First-principles data

With r2SCAN+rVV10, we obtain for CoPtO2 (space group R-3m) an E_f of -1.12 eV/atom.
With r2SCAN+D4, we obtain for Ag2IF·H2O (space group P21) an E_f of -0.90 eV/atom.
Calculations on ScWO4 (space group Cmmm) with r2SCAN+U yield a mass density of 6.93 g/cm^3 and an energy relative to competing phases of -14 meV atom⁻¹.
With r²SCAN, we obtain for Na3AlTe3 (space group P21/c) a magnetic moment of 0.00 Bohr magnetons per atom.
Calculations on rhombohedral GeSe with r2SCAN+D4 yield a magnetic moment of 0.00 Bohr magnetons per atom.
With r²SCAN, we obtain for Ba2YInTe5 (space group Cmc21) a r2SCAN electronic dielectric constant of 7.56.
With r2SCAN+rVV10, we obtain for MoAs2O6 (space group Fmm2) a bulk modulus of 60 GPa.
With r²SCAN, we obtain for a (112)-oriented surface of Zr2TiRh3 (space group Immm) a surface energy σ of 1.92 J/m2.